ωB97M-V//ωB97X-D3(BJ) gives an intermediate of the gas-phase silylation Ir(cod)Cp + SiH4 → Ir(SiH3)(cod) + CpH (singlet, whose only reacting bonds are the old Ir-C and the new Ir-Si; cod: 1,5-cyclooctadiene) (remark: not checked against measurements) an enthalpy at 298 K relative to the separated reactants of 51.9 kJ/mol.
rev-vdW-DF2 predicts that adsorbed N2 on Ru(0001) with preadsorbed CH3 at 5.9 per nm² (periodic surface cell of 1.02 square nanometres) (remark: this method missed its lab check on clean surfaces) has an adsorption energy (negative if bound) of -0.92 eV and a change in adsorption energy from the clean surface (positive if weaker) of -0.18 eV.
transition-state theory with Eckart tunneling on ωB97M-V//ωB97X-D3(BJ) predicts that the gas-phase ligand exchange Pt(CH2CHCH2)2 + SiCl(CH3)3 → Pt(CH2CHCH2)Cl + Si(CH2CHCH2)(CH3)3 (remark: not checked against measurements; part of the path wasn't followed, so the barrier may be higher) has a log10 of the reaction probability per collision (100 °C, high-pressure limit) of -22.2, a log10 of the reaction probability per collision (200 °C, high-pressure limit) of -18.8, a log10 of the reaction probability per collision (300 °C, high-pressure limit) of -16.6 and a log10 of the reaction probability per collision (400 °C, high-pressure limit) of -15.0.
LAK on r2SCAN geometries gives a metal with a share of the trapped electrons at an O vacancy (charge 0) in amorphous In-Ga oxide (In:Ga = 3:1) (remark: such values missed their lab check; a learned potential made the glass; some sites may ionize in a larger cell; some sites aren't minima in HSE06) a size of the quadrupole coupling C_Q of ⁷¹Ga (mean over 14 sites where that is Ga) of 18.2 MHz, a size of the quadrupole coupling C_Q of ⁷¹Ga (lowest of 14 sites where that is Ga) of 10.4 MHz, a size of the quadrupole coupling C_Q of ⁷¹Ga (highest of 14 sites where that is Ga) of 29.5 MHz and a scatter (1σ) of the size of the quadrupole coupling C_Q of ⁷¹Ga (over 14 sites where that is Ga) of 5.4 MHz.
r2SCAN+rVV10 predicts that the reaction O-ZnMe* + H2O → O-Zn(OH)* + CH4 (co-reactant's ligand exchange; following O-H* + ZnMe2 → O-ZnMe* + CH4; the grafted Zn is bonded to two O of the surface) on OH-covered a-InGaZnO4 with 6.9 OH sites per nm² (computational cell spanning 1.16 nm^2) (remark: one patch of a glass that a learned potential made) has a highest occupied level of the slab (before the step, relative to vacuum) of -6.03 eV, a lowest unoccupied level of the slab (before the step, relative to vacuum) of -4.20 eV and a change in the cell's outward dipole (at the transition state, from the surface before the step) of 0.69 e Å.
HSE06 at r2SCAN's lattice gives C on As's site in cubic BAs (F-43m) (charge -1, Td symmetry, local vibrational mode: the 3rd highest of 4, mostly of atoms other than the defect's C, degenerate, in a phonon gap) (remark: its lab check passed, but had no case like this) a harmonic wavenumber (64-site cell, one k-point) of 576 cm-1.
CCSD(T) with measured sublimation enthalpies predicts that the reaction Ni(CH2CHCH2)Cp(g) + 88/5 O3(g) → Ni(s) + 8 CO2(g) + 17/5 H2(g) + 88/5 O2(g) + 8/5 H2O(g) has a reaction enthalpy at 298 K of -65.93 eV.
DD-PBE0 on HSE06 geometries gives a nearest-neighbor Sr_Hf–Ta_Hf pair in ordered Hf0.5Zr0.5O2 (Pc) (polar orthorhombic phase, Hf and Zr in alternate (001) planes, charge -2, spin 1/2, about C1 symmetry, nucleus: Sr with 8 O at 2.26 to 3.08 Å, part of the defect, 3.52 Å from the atom with the most spin) (remark: the isotropic part lacks core polarization) an isotropic ⁸⁷Sr hyperfine coupling a of 0.19 MHz and an axial ⁸⁷Sr hyperfine coupling b (A∥ = a + 2b) of -0.06 MHz.
binary-encounter-Bethe (BEB) theory on G0W0 levels//ωB97X-D3(BJ) gives gaseous BBrI2 (name: bromodiiodoborane) (remark: not checked against measurements) an electron-impact ionization rate coefficient (Maxwellian electrons, kT = 2 eV) of 7.6e-16 m³/s, an electron-impact ionization rate coefficient (Maxwellian electrons, kT = 3 eV) of 5.7e-15 m³/s, an electron-impact ionization rate coefficient (Maxwellian electrons, kT = 5 eV) of 3.3e-14 m³/s and an electron-impact ionization rate coefficient (Maxwellian electrons, kT = 10 eV) of 1.5e-13 m³/s.
PW6B95-D3(BJ)//ωB97X-D3(BJ) gives Ir(acac)(CO) + PH3 → IrH(acac)(PH2)(CO) (gas-phase oxidative addition) (acac: acetylacetonate) (remark: the same calculation in ωB97M-V missed its lab check on transition metals' reaction enthalpies) a reaction enthalpy at 298 K of -195.9 kJ/mol.
r2SCAN+rVV10 gives a perovskite (BaZrO3)_8 cell with 1 O missing and Ba occupying 1 of the Zr positions (zero-stress geometry in P1, lowest-energy atomic arrangement found, axes chosen so that apc ≤ bpc ≤ cpc) (remark: not checked against measurements; the cell is polar, so this may be a frozen ferroelectric's response; includes local shifts around the defects) an ionic polarization from formal charges of 19.2 μC/cm².
HSE06 on r2SCAN geometries gives an O atom (bonded to 2 In and 1 Ga; 3.58 Å from the defect) at an O vacancy (charge +2; the missing O was bonded to 1 In and 2 Ga; nearest metals Ga at 2.3 Å, Ga at 2.4 Å, In at 2.6 Å, Zn at 2.8 Å and Ga at 3.1 Å) in amorphous In-Ga-Zn oxide (In:Ga:Zn = 2:3:1) (remark: such values missed their lab check; a learned potential made the glass; includes a lasting rearrangement of the glass) a quadrupole coupling C_Q of ¹⁷O of 5.31 MHz.
HSE06 gives a nearest-neighbor Ca_Ga–Hf_Ga pair in β-Ga2O3 (C2/m) (charge +1, spin 1/2, on the Ga site with 6 O at a mean 2.00 Å and the Ga site with 6 O at a mean 2.00 Å, about C1 symmetry, nucleus: Ga with 6 O at 1.94 to 2.08 Å, 4.35 Å from the atom with the most spin) a quadrupole coupling eQVzz/h of ⁶⁹Ga of 12.0 MHz, a field-gradient asymmetry η of 0.27, a net spin on the atom (in its Voronoi cell) of 0.000 electrons and a net d spin on the atom (in its PAW sphere) of 0.001 electrons.
ωB97M-V/SMD//B3LYP-D4 gives the aqueous cleavage of the Si-P bond of SiH2(OH)-PH2 (a cluster model of phosphorus-doped silicon) by HF with H3O⁺ (extra explicit H2O: 3, etchant: 1 mol/L, preassociated, mechanism: associative) (remark: this method missed its lab check) an electronic energy of the fourth transition state relative to the separated reactants (Si-P breaks, Si-O breaks and H transfer) of -61.0 kJ/mol and an electronic energy of the product complex relative to the separated reactants of -124.9 kJ/mol.
PBEsol on HSE06 geometries gives a nearest-neighbor La_Hf–Ta_Hf pair in HfO2 (Pca2_1) (charge -3, spin 1/2, about C1 symmetry, nucleus: O with 1 Ta at 2.00 Å, 1 Hf at 2.04 Å and 1 La at 2.45 Å, 2.0 Å from the atom with the most spin) (remark: the electron may be partly the host's own) an isotropic ¹⁷O hyperfine coupling a of 0.77 MHz, an axial ¹⁷O hyperfine coupling b (A∥ = a + 2b) of -6.26 MHz, a quadrupole coupling eQVzz/h of ¹⁷O of 1.81 MHz and a net spin on the atom (in its Voronoi cell) of 0.060 electrons.
ωB97M-V/C-PCM//B3LYP-D4 predicts that the oxidation of the Si-Si bond in the silicon cluster model SiH(SiH3)(OH)-SiH3 by H2SO5 in aqueous solution (3 additional explicit water molecules, 1 M preassociated etchant, stepwise oxidation) (remark: this method missed its lab check; the change with temperature is unreliable; probably too high, as this functional overestimates saddles with a long O-O bond) has a log10 of the Eyring rate per bond in s⁻¹ (80 °C, 1 mol/L of preassociated etchant) of -3.4 and a log10 of the Eyring rate per bond in s⁻¹ (130 °C, 1 mol/L of preassociated etchant) of -2.4.